According to r2SCAN, RhIr₂Pt [Pmm2] has a real relative permittivity (n² − k²) at 633 nm of -31 and a dielectric loss factor ε″ at 633 nm wavelength of 32.